Calculated properties

According to r2SCAN meta-GGA, the (0001) surface plane of Cr2V4N7 [P-6m2, No. 187] has an E_vac − EF of 7.12 eV.
At the r2SCAN meta-GGA level, the (131) surface plane of Ga8Ge [Fmmm, No. 69] shows an E_vac − EF of 4.29 eV.
According to r2SCAN meta-GGA, the (010) surface of Cu2SeS [Pna21] has an E_vac − EF of 5.86 eV.
At the r2SCAN meta-GGA level, the (101) surface plane of MnSi [Pnma, No. 62] shows an E_vac − EF of 4.79 eV.
At the r2SCAN meta-GGA level, the (100) surface plane of Y4RhSe3 [I4/mmm, No. 139] shows an E_vac − EF of 3.14 eV.
At the r2SCAN meta-GGA level, the (100) surface plane of 2H Cu3Al martensite shows an E_vac − EF of 4.89 eV.
At the r2SCAN meta-GGA level, the (113) surface plane of ordered TiGe0.5Si1.5 [Pmmn, No. 59] shows an E_vac − EF of 4.47 eV.
According to r2SCAN meta-GGA, the (111) surface plane of Ta5Ga2Sn [Fmmm, No. 69] has an E_vac − EF of 4.32 eV.
At the r²SCAN+rVV10 level, the (01-18) surface plane of Cs2AuH2 [R-3m, No. 166] shows an E_vac − EF of 1.53 eV.
According to r²SCAN+rVV10, the (001) surface plane of NaCrAs [P4/nmm, No. 129] has an E_vac − EF of 2.43 eV.
At the DFT (PBEsol) level, the (01-13) surface of Ti3Au4N2 [P-3m1] shows an E_vac − EF of 4.30 eV.
According to r²SCAN+U+rVV10, the (100) surface plane of Cu9O10 [C2/m, No. 12] has an E_vac − EF of 6.56 eV.
According to r²SCAN+rVV10, the (111) surface plane of LaOs2B2 [Fddd, No. 70] has an E_vac − EF of 3.07 eV.
According to r2SCAN meta-GGA, the (10-12) surface of PdSe [P63/mmc] has an E_vac − EF of 5.35 eV.
According to r2SCAN meta-GGA, the (001) surface plane of Sc2SiAs [I41/amd, No. 141] has an E_vac − EF of 4.33 eV.
At the r2SCAN meta-GGA level, the (001) surface of PtSbAs [Pnma] shows an E_vac − EF of 4.88 eV.
At the r2SCAN meta-GGA level, the (101) surface plane of KPtGa6 [P4/mmm, No. 123] shows an E_vac − EF of 3.18 eV.
According to r²SCAN+rVV10, the (211) surface plane of MgCoGa4 [Pmma, No. 51] (spin-unpolarized) has an E_vac − EF of 4.33 eV.
According to r2SCAN meta-GGA, the (211) surface plane of W2FeB2 [Immm, No. 71] has an E_vac − EF of 4.94 eV.
At the r2SCAN meta-GGA level, the (110) surface plane of Zr2N [P42/mnm, No. 136] shows an E_vac − EF of 3.32 eV.
At the r2SCAN meta-GGA level, the (10-14) surface plane of La2SnTe [R-3m, No. 166] shows an E_vac − EF of 3.62 eV.
According to r2SCAN meta-GGA, the (132) surface of Hf5Ru8In5 [I4/m] has an E_vac − EF of 4.29 eV.
According to r2SCAN meta-GGA, the (001) surface plane of TaMoS4 [Pbcm, No. 57] has an E_vac − EF of 6.13 eV.
At the r2SCAN meta-GGA level, the (110) surface of MgNi2Ge [Pnma] (no spin) shows an E_vac − EF of 4.38 eV.